According to r2SCAN+rVV10, the reaction C4H9S* → C4H8 + SH* at a full inhibitor layer of butanethiol (bound by BuSH → C4H9S* + H*; 0.7 per nm²) on dried amorphous SiO2, with strained, exposed Si and 1.4 free OH per nm² (1.45 nm² cell) (remark: one patch of a glass that a learned potential made; the slab has a lower form) has a length of the new H-S bond in the product of 1.35 Å.
According to r2SCAN+rVV10, the reaction C6H13S* → C6H12 + SH* at a full inhibitor layer of hexanethiol (bound by HexSH → C6H13S* + ½ H2; 5.7 per nm²) on bare ruthenium(0001) (1.57 nm² cell) (remark: other bonds change too) has a length of the new H-S bond in the product of 1.38 Å.